Simulation summary

Compound  Space group  Theory  Remark  Result
WCoNiCu  Pmmm, orthorhombic  DFT-HSE06  without LO-TO splitting  highest Γ-point phonon frequency 268 1/cm
K₂ZrBr₅Cl  I4mm, tetragonal  DFT-r2SCAN  doubtful  conduction-band effective mass 1.48 m0